Calculated properties

Compound & Space group & System & Theory & Remark & Ballistic conductance [G₀] & Area-normalized ballistic conductance [×10¹⁵ S/m²] & Ballistic conductance per unit area normalised by its bulk value & Fraction of bulk conductivity at the same constant scattering time & Percentage of ballistic conductance carried by majority-spin electrons [%] \\
\hline
Os2Al3 & I4/mmm & free-standing 0.47 nm diameter [100] nanowire, 4 atoms per repeat, as Al2Os2, 300 K, current along the wire & r²SCAN & not checked against measurements; the relaxation wasn't fully converged; magnetic here, unlike the bulk, perhaps spuriously & 3.30 & 1.45 & 2.72 & 3.24 & 39 \\